{"formula": "(010) 180° domain wall in orthorhombic Pca21 HfO₂", "case": "-2% biaxial strain across the polar axis, wall with polar layers in register and the tetragonal pattern reversed (locally Pbca)", "xc": "HSE06 on r2SCAN+rVV10 geometries", "remark": "not checked against measurements", "computed E_g (of a single domain, on the supercell's k-mesh) [eV]": 6.11, "computed E_g (with the walls, on the supercell's k-mesh) [eV]": 6.04, "VBM position relative to the single-domain VBM [eV]": -0.02, "conduction band minimum relative to that of a single domain [eV]": -0.09}
{"formula": "clean Mo(110) surface", "case": "reaction SiMe3Cl → SiMe3* + Cl* (SiMe3Cl = chlorotrimethylsilane), in-plane cell area 1.12 nm²", "xc": "rev-vdW-DF2//r2SCAN+rVV10", "remark": "r2SCAN+rVV10 missed its lab check on barriers", "E_TS − E_IS, with the adsorbed state as initial state (IS) [eV]": 0.36, "TS energy relative to separated reactants [eV]": -0.33}
{"formula": "aqueous species Ru(H₂PO₄)₂(H₂O)₄⁺", "case": "octahedral, doublet, ligand bound by 2 phosphoryl O, protonated at phosphoryl O ×4; ligand, in any protonation state: phosphate", "xc": "ωB97M-V/SMD//B3LYP-D4 with no outer waters", "intrinsic atomic orbital (IAO) charge of the Ru atom [e]": 1.40, "average charge of one H₂PO₄ ligand from intrinsic atomic orbital analysis [e]": -0.58, "IAO group charge averaged over the water ligands [e]": 0.19, "highest IAO charge on any H atom [e]": 0.452, "N_α − N_β on Ru": 0.91}
{"formula": "MoSe₂ (2H polytype, P63/mmc) containing 3.2×10²⁰ As atoms per cm³ on 1% of its Se lattice sites", "case": "ordered uncharged dopants in a bulk layered crystal, r2SCAN+rVV10-optimized lattice of the undoped material, spin-orbit effects ignored", "xc": "LAK on r2SCAN+rVV10 geometries", "remark": "the same calculation in HSE06 missed its lab check", "c-axis optical mass m*_opt (undoped host, rigid bands, same hole concentration) [m_e]": 1.14, "hole optical effective mass perpendicular to c from the rigid bands of the pristine host at equal carrier density [m_e]": 0.869}
{"formula": "reaction Ru(C6H6)(chd)* → Ru(C6H6)* + chd* on Ru(0001) precovered with 10.1 H per nm²", "case": "1.59 nm² cell, chd: 1,3-cyclohexadiene", "xc": "RPBE//rev-vdW-DF2", "remark": "the search may have missed a lower arrangement of the layer; only an estimate, as no saddle converged", "E_TS − E(gas-phase reactant) [eV]": 6.04}
{"formula": "(110)-cut slab of B1-MgO (Fm-3m) with 10 cationic layers and vacuum on both sides", "case": "3 adsorbed H₂O per face in a 2×2 cell (50 Å²)", "xc": "r2SCAN+rVV10", "remark": "not checked against measurements; sensitive to the arrangement of H", "effective coordination number CN_eff for cation plane 7, starting from the termination with the higher vacuum level": 6.0, "effective coordination number CN_eff for cation plane 8, starting from the termination with the higher vacuum level": 6.0, "effective coordination number CN_eff for cation plane 9, starting from the termination with the higher vacuum level": 5.9, "effective coordination number CN_eff for cation plane 10, starting from the termination with the higher vacuum level": 4.9}
{"formula": "bixbyite Sc₂O₃", "case": "N replacing O, most stable configuration of each charge state", "xc": "HSE06", "remark": "not checked against measurements", "defect relaxation volume for q = 0 [Å^3]": 2.4}
{"formula": "reaction dmap* → CH3N(CH3)CHCH(CH3)O* + H* on Ni/Si-terminated NiSi(111)", "case": "dmap: 1-dimethylamino-2-propoxide", "xc": "r2SCAN+rVV10//rev-vdW-DF2", "remark": "the same calculation in rev-vdW-DF2 missed its lab check", "activation energy from the adsorbed reactant [eV]": 1.28}
{"formula": "amorphous In-Ga oxide (In:Ga = 3:1)", "case": "O atom (bonded to 3 Ga; 3.56 Å from the defect) at interstitial H (charge -1; as H on metal; nearest metals Ga at 1.7 Å, In at 1.7 Å, Ga at 2.6 Å, In at 2.9 Å and In at 3.4 Å)", "xc": "r²SCAN", "remark": "not checked against measurements; a learned potential made the glass; usually not the lowest form at this charge; includes a lasting rearrangement of the glass; without the cell's charged background, about 0.2 eV higher per unit of positive charge; with the core hole its sign may differ", "initial-state O 1s binding energy relative to the average for oxygen in the defect-free film [eV]": 0.20, "defect-induced initial-state shift in the O 1s binding energy of the same atom [eV]": -0.30}
{"formula": "Ru segregant at the Σ11 (113)[11̄0] STGB in fcc Cu", "case": "areal solute density 1/0.85 nm⁻²", "xc": "r²SCAN", "remark": "only its sign was checked against measurements", "solute-induced change in the work of separation per solute atom in the Rice-Wang model, lowest-energy site on either fracture surface (negative = embrittling) [eV]": 0.03, "W_sep(segregated) − W_sep(clean), solute at the lowest-energy site on either fracture surface [J m-2]": 0.01}
{"formula": "(101̄0) slab in vacuum with 6 cation layers cleaved from bulk wurtzite AlN (space group P6_3mc)", "case": "4 adsorbed H₂O per face in a 2×1 cell (31 Å²)", "xc": "PBEsol on r2SCAN+rVV10 geometries", "remark": "not checked against measurements", "energy with respect to bulk wurtzite (P63mc) and gas-phase H₂O at 0 K [meV per cation]": -376.4}
{"formula": "the gas-phase dissociation GeHF → GeH + F", "xc": "PBE0-D3(BJ)//ωB97X-D3(BJ)", "remark": "not checked against measurements", "BDE at 0 K [eV]": 5.15}
{"formula": "Si0.5Ge0.5(100), with OH on each dimer's Si and H on its Ge, on alternate sides of the row", "case": "reaction OH* + BuSH → SBu* + H2O (BuSH = butanethiol), 1.22 nm² cell, gas at 10 Pa", "xc": "transition-state theory on HSE06-D3(BJ)//r2SCAN+rVV10", "remark": "not checked against measurements; one random arrangement of the alloy; with estimated vibrations", "Arrhenius activation energy for desorption of the gaseous product at 250 °C [eV]": 0.38, "log10 k_des (k_des in s⁻¹) for the gaseous product at 250 °C": 12.9}
{"formula": "isolated neutral O–Zr diatomic system", "case": "lowest state found, impact parameter b = 0, vs. E_cm", "xc": "scalar-relativistic CCSD(T)", "remark": "not checked against measurements", "internuclear separation at closest approach for E = 1 eV [Å]": 1.288, "internuclear separation at closest approach for E = 3 eV [Å]": 1.255, "internuclear separation at closest approach for E = 10 eV [Å]": 1.171, "internuclear separation at closest approach for E = 30 eV [Å]": 1.031, "internuclear separation at closest approach for E = 100 eV [Å]": 0.835, "internuclear separation at closest approach for E = 1000 eV [Å]": 0.4328}
{"formula": "hexagonal WC", "sg": "P6̄m2, #187", "xc": "RPBE on rescaled r2SCAN geometries", "remark": "not checked against measurements", "bulk Sharvin conductance per unit area in the [21̄1̄0] direction at room temperature [×10¹⁵ S/m²]": 0.275}
{"formula": "clean Ge(100)-p(2×2) with buckled dimers", "case": "C atom (bonded to 3 H and C) of intact adsorbed acetic acid, adsorbed at an areal density of 0.78/nm²", "xc": "PBEsol ΔSCF on r2SCAN+rVV10 geometries", "remark": "less sure, as electrons probably drifted into a level that the hole pulls down", "carbon 1s ionisation energy referred to the adsorbate-free surface's vacuum level after calibration against a single measured line [eV]": 291.05}